First-principles data

According to rev-vdW-DF2, SiH₃OC(CH₃)(CHC(CH₃)(O)) on Mo(110) (remark: a lower, chelated state may have been missed; some starts fell apart, so it may be short-lived) has a O-Si bond length within the adsorbate of 1.69 Å and a longest Si-H bond length within the adsorbate of 1.76 Å.

At the rev-vdW-DF2 level, SiOCH(CH₂N(CH₃)₂)(CH₃) on Ni/Si-terminated NiSi(111) shows a O-Si bond length within the adsorbate of 1.68 Å.

According to rev-vdW-DF2, SiOCH(CH₂N(CH₃)₂)(CH₃) adsorbed on the nickel-terminated (100) surface of δ-phase Ni₂Si (indexed with b < a < c) has a O-Si bond length within the adsorbate of 1.66 Å.

At the rev-vdW-DF2 level, adsorbed SiOC(CH₃)(CHC(CH₃)(O)) on IrSi(011) (Si termination, lattice parameters b < a < c) shows a O-Si bond length within the adsorbate of 1.63 Å.

According to rev-vdW-DF2, SiOC(CH3)(CHC(CH3)(O)) adsorbed on Si-terminated NiSi2(111) has a O-Si bond length within the adsorbate of 1.67 Å.

According to rev-vdW-DF2, adsorbed SiClOC(CH₃)(CHC(CH₃)(O)) on PtSi(011) (Si termination, lattice parameters b < a < c) has a O-Si bond length within the adsorbate of 1.66 Å and a Si-Cl bond length within the adsorbate of 2.06 Å.

At the rev-vdW-DF2 level, SiI3OC(CH3)(CHC(CH3)(O)) adsorbed on Co/Si-terminated CoSi2(110) (remark: a lower, chelated state may have been missed) shows a O-Si bond length within the adsorbate of 1.62 Å and a longest Si-I bond length within the adsorbate of 2.53 Å.

At the rev-vdW-DF2 level, SiClOC(CH3)(CHC(CH3)(O)) adsorbed on Ru/Si-terminated CsCl-type RuSi(110) shows a O-Si bond length within the adsorbate of 1.74 Å and a Si-Cl bond length within the adsorbate of 2.09 Å.

At the rev-vdW-DF2 level, SiI2OCH3 adsorbed on Si-terminated TaSi2(10-12) shows a O-Si bond length within the adsorbate of 1.79 Å and a longest Si-I bond length within the adsorbate of 2.63 Å.

At the rev-vdW-DF2 level, SiH₂OC(CH₃)(CHC(CH₃)(O)) on Ru(101̄5) (remark: some starts fell apart, so it may be short-lived) shows a O-Si bond length within the adsorbate of 1.68 Å and a longest Si-H bond length within the adsorbate of 1.88 Å.